Simulation summary

[RPBE] MeNH2 adsorbed on bare NiSi(010), in the setting Pnma, whose b is the shortest axis, coverage 0.89 per nm², intact (remark: the thin slab distorts; the surface is metastable, as it has a lower form): shortest N_ads–Si_surf bond distance = 2.00 Å
[r2SCAN+rVV10] HNEt2 adsorbed on bare CoSi2(111), ending in a Si-Co-Si trilayer, coverage 0.91 per nm², intact: shortest N_ads–Si_surf bond distance = 1.97 Å, largest C-N bond length change upon adsorption = 0.053 Å, largest C-H bond length change upon adsorption = -0.015 Å
[r2SCAN+rVV10] NF3 adsorbed on bare Si(100), with buckled dimers (p(2×2)), coverage 0.85 per nm², intact (remark: at best metastable, as a reacted form is lower in r2SCAN+rVV10): shortest N_ads–Si_surf bond distance = 2.25 Å, largest F-N bond length change upon adsorption = -0.016 Å
[r2SCAN+rVV10] HNMe2 adsorbed on amorphous SiO2 with 4.1 F per nm², coverage 0.69 per nm², intact (remark: one small patch, and a learned potential made the glass; the surface is metastable, as it has a lower form): shortest N_ads–Si_surf bond distance = 2.06 Å, largest C-N bond length change upon adsorption = 0.027 Å, largest C-H bond length change upon adsorption = -0.011 Å